{"compound": "layered hexagonal (held flat) AlN with P on 2.08% of the anion sites", "system": "stress-free, Al48PN47 cell", "method": "r2SCAN+rVV10", "effective coordination number of Al": 4.6, "mean bond length around Al [angstrom]": 1.949, "effective coordination number of N": 4.6, "mean bond length around N [angstrom]": 1.947, "effective coordination number of P": 4.9, "mean bond length around P [angstrom]": 2.199}
{"compound": "Al/Ta co-substituted Pca2₁ ZrO2 (Al on 6.25% of cation sites, Ta on 6.25% of cation sites)", "system": "in-plane lattice fixed to the polar phase's (001) plane at -2% biaxial strain, most stable orientation of this phase, one Zr28Al2Ta2O64 special quasirandom structure", "method": "r2SCAN+rVV10", "effective coordination number of Al": 5.8, "mean bond length around Al [angstrom]": 1.963, "effective coordination number of Zr": 6.5, "mean bond length around Zr [angstrom]": 2.138, "effective coordination number of Ta": 6.4, "mean bond length around Ta [angstrom]": 2.034}